{"compound": "L12 Ir3Ti", "space_group": "Pm-3m", "method": "r²SCAN + spin-orbit coupling", "remark": "not checked against measurements", "ρ₀λ product (constant mean free path approximation) [×10⁻¹⁶ Ω m²]": 8.63}